Simulation summary

Silver substituting for indium in TiAl3-type Pd3In (site fraction 1/8) was studied in r2SCAN, where its substitution energy equals 1.83 eV. Within HSE06, orthorhombic yttrium scandium oxide (YScO3) [Pmn2_1, #31] is found to have a bulk modulus of 155 GPa.